According to HSE06 hybrid DFT, Ti2IBrCl2 in Pmn21 has a theoretical direct gap Eg^dir of 2.70 eV and a theoretical energy gap including spin-orbit interaction of 2.58 eV.

According to HSE06 hybrid DFT, Cs2Na3TlO4 in P21/c has a theoretical direct gap Eg^dir of 2.93 eV, a theoretical energy gap including spin-orbit interaction of 2.93 eV and a theoretical minimum direct band gap with spin-orbit coupling of 2.93 eV.

At the HSE06 hybrid DFT level, LuZn₃As₃ in P6₃/mmc shows a theoretical direct gap Eg^dir of 1.41 eV and a theoretical energy gap including spin-orbit interaction of 0.68 eV.

According to HSE06 hybrid DFT, Na3PtRh3O8 in R-3m has a theoretical direct gap Eg^dir of 3.18 eV, a theoretical energy gap including spin-orbit interaction of 3.20 eV and a theoretical minimum direct band gap with spin-orbit coupling of 3.23 eV.